First-principles data

## trigonal Zr2PdMn3Al2 (No. 156)
LDA results
net spin moment: 1.0 μB per atom

## trigonal AlBNSb (No. 156), at 2 GPa
r²SCAN results
DOS within ~0.4 eV of E_F: 0.145 states/eV per atom

## tetragonal Co3Al4 (No. 139), +1.5% (001) biaxial strain
HSE06 results
computed E_gap: 0.0 eV

## C10H8Cl2F2N2Pt (P-1), at 0.5 GPa
rVV10 results
CBM effective mass: 1.93 mₑ

## VNiCoGa (F-43m)
r²SCAN results
DOS within ~0.2 eV of E_F: 0.953 states/eV per atom
average electron speed at the Fermi level: 1.603 10⁵ m/s
spin polarization near the Fermi level: 66.39 %
maximum spin magnetic moment on a single atom: 1.366 Bohr magnetons

## tetragonal Au5Si3 (No. 123)
HSE06 results
E_f: 0.2 eV atom⁻¹

## Ni3O4 (Cmmm), +3% biaxial strain in the (001) plane, other dimensions held
PBEsol results
DOS within ~0.2 eV of E_F: 0.662 states/eV per atom
E_strained − E_unstrained: 16.36 meV/atom
mean in-plane stress σ_∥ (positive = tensile): 9.310 GPa

## cubic TiPd7 (No. 225), at 3 GPa
GFN1-xTB (tight binding) results
cell volume per atom: 15 Å^3/atom

## trigonal Cu2AsCl (No. 156), at 4.5 GPa
r²SCAN+D3(BJ) results
DOS within ~0.2 eV of E_F: 0.347 states/eV per atom
average electron speed at the Fermi level: 5.315 10⁵ m/s

## monoclinic Ta2Pd4Hg3 (No. 12)
WC results
DOS within ~0.2 eV of E_F: 0.609 states/eV per atom

## trigonal Yb2O2S (No. 164)
r²SCAN results
CBM effective mass: 0.65 mₑ

## trigonal Hf3ZrO2Te2 (No. 156)
rSCAN results
DOS within ~0.2 eV of E_F: 0.547 states/eV per atom

## orthorhombic LiSr2AgP2 (No. 38)
WC results
remark: doubtful: it includes the strain energy of another functional's geometry
E_f: -0.9 eV atom⁻¹

## Mo3Pt3Co2 (Pmm2), on the lattice of Mo3Ru3Co2
r²SCAN results
DOS within ~0.2 eV of E_F: 0.750 states/eV per atom
spin polarization near the Fermi level: -14.20 %
maximum spin magnetic moment on a single atom: 1.704 Bohr magnetons

## orthorhombic Ta3W3Cr2 (No. 71)
PBEsol results
cell volume per atom: 15 Å^3/atom

## orthorhombic Li5PS4Cl2 (No. 38), -1.5% strain applied along the [010] axis
PBEsol results
a-axis length: 7.157 Å
lattice constant b: 10.11 Å
unit-cell edge length c: 5.949 Å
theoretical density: 2.043 g/cm3
⟨d_NN⟩: 2.217 Å
distance from phosphorus to the closest atom in its first coordination shell: 2.055 Å

## trigonal W3VS7Te (No. 156), spin polarization neglected
PBEsol results
remark: doubtful: it includes the strain energy of another functional's geometry
energy relative to the ferromagnetically initialized configuration: 38.07 meV per V atom

## IrPd2NiSi4 (Pm)
HSE06 results
DOS within ~0.2 eV of E_F: 0.164 states/eV per atom

## rhombohedral Ca2Ni6SnC (No. 166)
PBEsol results
computed E_gap: 0.0 eV

## orthorhombic Al4Se4TeS (No. 25), -3% (100) biaxial strain
GW (G₀W₀@r²SCAN) results
computed direct band gap: 3.636 eV

## tetragonal La2YAg (No. 139)
PBEsol results
DOS within ~0.2 eV of E_F: 1.282 states/eV per atom

## Cs2NaMnH6 (P-3m1), +1.5% biaxial strain in the (0001) plane
HSE06 results
maximum spin magnetic moment on a single atom: 2.141 Bohr magnetons

## hexagonal MoS2 (No. 186)
HSE06+D3(BJ) results
remark: doubtful: it includes the strain energy of another functional's geometry
E_f: -0.7 eV atom⁻¹
measured: MoS2 (P63/mmc): formation enthalpy = -275 kJ/mol (298 K)

## hexagonal YHCl2 (No. 194)
HSE06+D3(BJ) results
computed direct band gap: 5.335 eV
hole effective mass m_h* harmonically averaged over directions: 1.446 mₑ